Calculated properties

At the SOGGA level, MnNb₃Ta₂ (R3̄m) shows a formation energy of 0.0 eV/atom.